DFT results

When Ru3Pt (P-6m2) is calculated with DFT-r2SCAN, the average Bader charge of Ru is 0.09 e and the average Bader charge of Pt is -0.28 e. We ran r²SCAN+rVV10 on BaAu2P (I-4m2) and found that its average Bader charge of Ba is 1.35 e, its average Bader charge of Au is -0.50 e and its average Bader charge of P is -0.34 e. When KLiCuF6 (C2/m) is calculated with DFT-r2SCAN, the average Bader charge of K is 0.92 e, the average Bader charge of Li is 0.92 e, the average Bader charge of Cu is 1.80 e and the average Bader charge of F is -0.61 e. When Sc3PdC (Imma) is calculated with DFT-r2SCAN, the average Bader charge of Sc is 1.58 e, the average Bader charge of Pd is -2.40 e and the average Bader charge of C is -2.34 e. We ran DFT-r2SCAN on Pd6B (Fddd) and found that its average Bader charge of Pd is -0.08 e and its average Bader charge of B is 0.47 e. We ran DFT-r2SCAN on La$_{2}$Rh$_{3}$CuP$_{4}$ (No. 115) and found that its average Bader charge of La is 1.60 e, its average Bader charge of Rh is -0.41 e, its average Bader charge of Cu is 0.18 e and its average Bader charge of P is -0.54 e. We ran DFT-r2SCAN on Mn$_{2}$YSi$_{2}$C (P4/mmm) and found that its average Bader charge of Y is 1.71 e, its average Bader charge of Mn is 0.57 e, its average Bader charge of Si is -0.71 e and its average Bader charge of C is -1.43 e. We ran r²SCAN+rVV10 on CsRe3Se4Br2 (P21/c) and found that its average Bader charge of Cs is 0.85 e, its average Bader charge of Re is 0.78 e, its average Bader charge of Se is -0.51 e and its average Bader charge of Br is -0.57 e. When Sr$_{2}$NiAgP$_{2}$ (No. 187) is calculated with DFT-r2SCAN, the average Bader charge of Sr is 1.42 e, the average Bader charge of Ni is -0.24 e, the average Bader charge of Ag is -0.24 e and the average Bader charge of P is -1.18 e. We ran r²SCAN+rVV10 on Nb$_{2}$PdTe$_{6}$ (No. 12) and found that its average Bader charge of Pd is -0.19 e, its average Bader charge of Nb is 1.26 e and its average Bader charge of Te is -0.39 e. We ran r²SCAN+rVV10 on SrCaSb4 (Pm) and found that its average Bader charge of Sr is 1.38 e, its average Bader charge of Ca is 1.40 e and its average Bader charge of Sb is -0.69 e. We ran DFT-r2SCAN on Ca$_{2}$AgSi$_{2}$ (No. 12) and found that its average Bader charge of Ca is 1.37 e, its average Bader charge of Ag is -0.66 e and its average Bader charge of Si is -1.04 e. We ran DFT-r2SCAN on Tb$_{2}$PtAl$_{6}$Si$_{4}$ (No. 166) and found that its average Bader charge of Tb is 1.54 e, its average Bader charge of Pt is -4.42 e, its average Bader charge of Al is 1.90 e and its average Bader charge of Si is -2.51 e. When CsV$_{2}$OS$_{2}$ (No. 123) is calculated with DFT-r2SCAN, the average Bader charge of Cs is 0.81 e, the average Bader charge of V is 1.50 e, the average Bader charge of O is -1.32 e and the average Bader charge of S is -1.25 e. We ran DFT-r2SCAN on Y$_{3}$Cu$_{2}$Ge$_{4}$ (No. 12) and found that its average Bader charge of Y is 1.70 e, its average Bader charge of Cu is -0.55 e and its average Bader charge of Ge is -1.00 e. When ScZr2Zn2 (Cmcm) is calculated with DFT-r2SCAN, the average Bader charge of Sc is 1.38 e, the average Bader charge of Zr is 0.54 e and the average Bader charge of Zn is -1.23 e.